Within r2SCAN+rVV10//rev-vdW-DF2, atomic Br adsorbed on Mo/N-terminated β-Mo2N(001) (remark: the same calculation in rev-vdW-DF2 missed its lab check on binding energies) is found to have a harmonic-oscillator adsorption free energy at 10 Pa, 200 °C of -3.19 eV, a harmonic-oscillator adsorption free energy at 10 Pa, 300 °C of -2.99 eV and a harmonic-oscillator adsorption free energy at 10 Pa, 400 °C of -2.79 eV. Within r2SCAN meta-GGA, Al self-diffusion along the Σ5 (310)[001] symmetric tilt boundary in fcc Al (remark: this method missed its lab check) is found to have a VFE of Al of 0.58 eV and a self-interstitial formation energy in Al of 0.47 eV. Within ωB97M-V//r2SCAN+rVV10, the reaction C(CH3)3* → H* + CH2C(CH3)2(g) (β-hydride elimination; the group's β H atom goes to the Si atom that bore the alkyl) at the two atoms of one dimer (Si-C(CH3)3 and Si-H) on otherwise H-terminated Si(001)-(2×1) (in-plane supercell area 2.36 nm²) (remark: not checked against measurements) is found to have a net reaction energy to the desorbed, separated products of 1.44 eV. the bond-breaking step NH<sub>3</sub>* → NH<sub>2</sub>* + hydrogen adatom on molybdenum (110) with a preadsorbed CH<sub>2</sub>CHCH<sub>2</sub> density of 2.7 nm⁻² (slab cell with a surface area of 1.12 nm²) was studied in harmonic transition-state theory on rev-vdW-DF2 (remark: this method missed its lab check on clean surfaces' barriers; the barrier may be too high, as the path starts above the reactants' lowest state; any barrier to entering the layer is left out), where its log₁₀ of the reaction probability per gas-surface collision at 300 °C, without blocking by the layer equals -2.2. Within rev-vdW-DF2//r2SCAN+rVV10, the reaction Ti(acac)2* + Hacac(g) → Ti(acac)3* + H* (on O) at a top Ti atom (originally bonded to 5 O) on uncovered (110) surface of TiO<sub>2</sub> in the rutile structure (1.15 nm² slab cell) (remark: not checked against measurements; a state may be metastable; crowded by its periodic images; sensitive to the slab's thickness) is found to have a ligand uptake energy (negative = exothermic) of -1.01 eV. Within r2SCAN meta-GGA, a Zn atom (bonded to 4 O; 2.44 Å from the defect) at interstitial H (charge +1; as a hydroxyl; nearest metals Zn at 2.4 Å, Zn at 2.6 Å, Zn at 2.6 Å, In at 2.7 Å and In at 2.8 Å) in amorphous indium zinc oxide with an atomic In:Zn ratio of 1:2 (remark: such values missed their lab check; a learned potential made the glass) is found to have a ⁶⁷Zn quadrupolar coupling constant C_Q of 34.3 MHz and an asymmetry η<sub>Q</sub> of the quadrupole coupling tensor of 0.33. A surface Si atom (bonded to Si and Ge, and to 2 O of the adsorbate; level with the adsorbate-free surface's top heavy atom) beside intact adsorbed O3 on (100)-oriented Si<sub>0.5</sub>Ge<sub>0.5</sub> in the 2×1 dimer reconstruction with one chemisorbed H at every dimer atom (adsorbed at an areal density of 0.82/nm²) was studied in HSE06 ΔSCF on r2SCAN+rVV10 geometries (remark: one random arrangement of the alloy; at best metastable, as a reacted form is lower; a bond of the surface opens), where its silicon 2p3/2 ionisation energy referred to the adsorbate-free surface's vacuum level after calibration against a single measured line equals 105.80 eV and its Si 2p3/2 CLS relative to the substrate component equals 1.80 eV. Within HSE06 hybrid DFT, the molecular O<sub>2</sub> interstitial defect in amorphous InZnO (In/Zn = 1/3) (relative to O<sub>2</sub> in the gas phase, Fermi level at the CBM, averaged over positions next to voids) (remark: a learned potential made the glass; not checked against measurements, and a related check on crystals missed; without dispersion) is found to have an E<sub>form</sub>, charge state 0 of 1.70 eV, an E<sub>form</sub>, charge state -1 of 0.90 eV and an E<sub>form</sub>, charge state -2 of 0.60 eV. the molecular H<sub>2</sub> interstitial defect in amorphous GaZnO (Ga/Zn = 1/2) (relative to H<sub>2</sub> in the gas phase, Fermi level at the CBM, averaged over positions next to voids) was studied in HSE06 (relaxed in HSE06) (remark: a learned potential made the glass; not checked against measurements), where its formation energy of intact H<sub>2</sub> in charge state 0 equals 0.07 eV. the asymmetric 85° grain boundary (3 2 -5)/(-2 1 -13) in D023 Al3Zr was studied in r2SCAN + Landauer transport (remark: this method missed its lab check on pure metals' clean boundaries; a form of nearly equal energy has another resistance), where its resistance–area product (RA) equals 2.96 fΩ m², its 1 − T̄ for electrons incident from the (3 2 -5) grain (T̄ = mean transmission probability) equals 57.7 %, its 1 − T̄ for electrons incident from the (-2 1 -13) grain (T̄ = mean transmission probability) equals 48.5 % and its Landauer conductance per unit cross-sectional area equals 0.1793 ×10¹⁵ S/m². The reaction [C5H13O2Si]* + Ru(chd)(CO)3 → [C5H13O2Si]Ru(chd)(CO)2* + CO (Ru(chd)(CO)3 = tricarbonyl(1,3-cyclohexadiene)ruthenium) at a full inhibitor layer of trimethoxy(propyl)silane (bound by Si(nPr)(OMe)3 + H* → SiC5H13O2* + CH4O; 2.8 per nm²), less one molecule per cell, on a-SiO<sub>2</sub> slab with 4.1 surface OH per nm² (in-plane cell area 1.45 nm²) was studied in optB88-vdW//r2SCAN+rVV10 (remark: not checked against measurements; an unconfirmed saddle; one patch of a glass that a learned potential made; the slab has a lower form), where its TS energy relative to separated reactants equals 0.89 eV and its ΔE‡ (from the adsorbed state) equals 1.87 eV. Within HSE06 hybrid DFT, Os on Ga's site in InGaZnO4 (P2/m) (Ga and Zn ordered in rows, charge +2, spin 1/2, about Cs symmetry, nucleus: O with 1 Os at 1.98 Å and 3 In at 2.25 to 2.28 Å, 1.98 Å from the atom with the most spin) is found to have a ¹⁷O A-tensor eigenvalue of smallest magnitude of 5.54 MHz, a ¹⁷O HFC principal value A<sub>ii</sub> (second largest in magnitude) of 7.63 MHz, a ¹⁷O HFC principal value A<sub>ii</sub> (greatest in magnitude) of -22.5 MHz and a core contribution to the ¹⁷O Fermi contact term of 6.72 MHz. Within harmonic transition-state theory on rev-vdW-DF2, Al(CH<sub>2</sub>CHCH<sub>2</sub>)(CH<sub>3</sub>)* → Al(CH<sub>2</sub>CHCH<sub>2</sub>)* + CH<sub>3</sub>* on Al/Ni-terminated NiAl(110) (remark: this method missed its lab check on barriers) is found to have a log10 of the forward rate constant in s⁻¹ at 200 °C of 5.6, a log10 of the forward rate constant in s⁻¹ at 300 °C of 6.9, a log10 of the forward rate constant in s⁻¹ at 400 °C of 7.7 and a log10 of the site-normalized backward rate constant in s⁻¹ at unit coverages, 300 °C of 11.5. Within PBEsol on rescaled r2SCAN geometries (VASP), N on C's site at the single Shockley stacking fault (3,1) on (0001) in carborundum (SiC) (P6<sub>3</sub>mc, #186) (4H host, Zhdanov sequence running toward the Si-terminated surface, +1 charge state, energy zero at its bulk hexagonal site on the polar SF's lower-energy side) (remark: not checked against measurements; uncertain by about 0.005 eV from the potential step across the fault) is found to have a site energy at 0.9 Å from the fault center toward the cation face (cubic stacking) of 0.111 eV, a relative energy of the site in a cubic-stacked layer 1.6 Å from the fault centre towards the anion-terminated face of 0.038 eV and a relative energy of the site in a hexagonally stacked layer 4.1 Å from the fault centre towards the anion-terminated face of 0.001 eV. Within DD-RSH-CAM, interstitial As in InAl7N8 (Cm) (an ordered alloy) (remark: a lower state may be missing; this method missed its lab check on levels) is found to have a luminescence band width at 300 K for capture of an electron by the defect with charge +1 of 0.60 eV. Within HSE06 on r2SCAN geometries, an O atom (bonded to 1 In and 2 Zn; to 1 In and 3 Zn without the defect; 3.87 Å from the defect) at interstitial H (charge +1; as a hydroxyl; nearest metals Ga at 2.3 Å, Zn at 2.5 Å, In at 2.5 Å, Ga at 2.6 Å and Zn at 2.9 Å) in amorphous mixed oxide of indium, gallium and zinc in the atomic proportions 2:1:2 (remark: such values missed their lab check; a learned potential made the glass; the sign means little, as η is near 1) is found to have a nuclear quadrupole coupling constant C_Q of ¹⁷O of 4.90 MHz. A free-standing 0.61 nm thick (100) film of Al3Sc (Pm-3m) (3 atomic layers, both faces Al-terminated, with 6 O atoms/nm² adsorbed in an ordered layer on the top face) was studied in RPBE on rescaled r2SCAN geometries (remark: not checked against measurements), where its surface binding energy per adsorbed O atom with respect to ½ O<sub>2</sub> (negative if favourable, not ZPE-corrected) equals -3.57 eV. the elementary step CH<sub>3</sub>CO* → CH<sub>3</sub>C* + O* on the Ru/Si-terminated (110) surface of RuSi in the CsCl structure type was studied in optB88-vdW//rev-vdW-DF2 (remark: the same calculation in rev-vdW-DF2 missed its lab check), where its intrinsic activation energy of the surface step, from the adsorbed reactant equals 1.12 eV. Si<sub>3</sub>H<sub>8</sub>(a) + F(a) → SiH<sub>3</sub>SiH<sub>2</sub>SiH<sub>2</sub>(a) + HF(a) on tetragonal WSi<sub>2</sub>(112) (Si-terminated) was studied in harmonic transition-state theory on rev-vdW-DF2 (remark: this method missed its lab check on barriers), where its 200 °C forward rate constant per site at unit coverages, log10(k/s⁻¹) equals -7.6, its 300 °C forward rate constant per site at unit coverages, log10(k/s⁻¹) equals -4.3, its 400 °C forward rate constant per site at unit coverages, log10(k/s⁻¹) equals -1.9 and its log10 of the site-normalized backward rate constant in s⁻¹ at unit coverages, 300 °C equals 2.8. Within optB88-vdW//r2SCAN+rVV10, the reaction HfCp2Cl2 → Hf(C5H5)2Cl* + Cl* (HfCp2Cl2 = dichlorobis(cyclopentadienyl)hafnium) at a full inhibitor layer of (dimethylamino)trimethylsilane (bound by SiMe3(NMe2) → SiC5H14N* + ½ H2; 1.9 per nm²) on bare Ru(0001) (1.57 nm² cell) (remark: not checked against measurements; an unconfirmed saddle; the inhibitors move aside, over an unknown barrier) is found to have a TS energy relative to separated reactants of 0.10 eV, a ΔE‡ (from the adsorbed state) of 0.81 eV and a transition-state energy difference between the inhibited and uninhibited surfaces (inhibited − uninhibited, each at its best site) of 1.63 eV. Within HSE06 hybrid DFT, the (V<sub>O</sub> + V<sub>O</sub>) complex in rutile germanium(IV) oxide (charge-state-specific ground-state geometry) (remark: the supercell may bias an open shell's anisotropy; a charge isn't stable at this strain; not checked against measurements) is found to have a defect level E(+2/+1) − E<sub>v</sub>, hydrostatic strain with ΔV/V₀ = -1.5% of 3.071 eV, a (+2/+1) charge transition level above the VBM at -2% biaxial strain in the (001) plane of 3.053 eV and a CTL (+2/+1) referenced to the valence band edge at -1% strain, uniaxial loading along [100] of 3.048 eV. Within r2SCAN meta-GGA, a Zn atom (bonded to 5 O; to 6 O without the defect; 2.48 Å from the defect) at interstitial H (charge +1; as a hydroxyl; nearest metals Zn at 2.5 Å, In at 2.7 Å, In at 2.7 Å, In at 2.7 Å and Zn at 2.9 Å) in amorphous In-Ga-Zn oxide (In:Ga:Zn = 2:1:3) (remark: such values missed their lab check; a learned potential made the glass; includes a lasting rearrangement of the glass) is found to have a ⁶⁷Zn quadrupolar coupling constant C_Q of 25.1 MHz and an asymmetry η<sub>Q</sub> of the quadrupole coupling tensor of 0.14. a single layer of In<sub>2</sub>S<sub>3</sub> adopting an α-In<sub>2</sub>Se<sub>3</sub>-type lattice (at +2% biaxial strain, uniform polarization reversal at fixed lattice, starting with the fourfold metal below and sixfold above, s is the path length over all atoms) was studied in r2SCAN+rVV10 (remark: not checked against measurements), where its height of the middle anion above the metals' mean at s = 2.17 Å equals 0.07 Å and its height of the middle anion above the metals' mean at s = 2.47 Å equals 0.00 Å. Ce-doped t-Hf<sub>0.5</sub>Zr<sub>0.5</sub>O<sub>2</sub> (P42/nmc, 6.25% Ce on cation sites) (epitaxially strained to the (111) plane of the polar phase at +3% biaxial strain, in its own lowest-energy orientation, single Hf<sub>15</sub>Zr<sub>15</sub>Ce<sub>2</sub>O<sub>64</sub> SQS) was studied in r2SCAN+rVV10 (remark: not checked against measurements; the tetragonal cell is distorted, and is tetragonal only on average), where its short lattice constant of the pseudocubic cell equals 5.124 Å, its intermediate axis length of the pseudocubic unit cell equals 5.157 Å and its largest pseudocubic lattice parameter equals 5.264 Å.